DFT results

| Compound | Symmetry | Functional | Remark | Atomic volume [Å³/atom] |
|---|---|---|---|---|
| IrSnF<sub>6</sub> | R-3, rhombohedral | HSE06 hybrid DFT | doubtful: it relaxed to a cell whose proportions differ from the given one's by over 8% | 15.8 |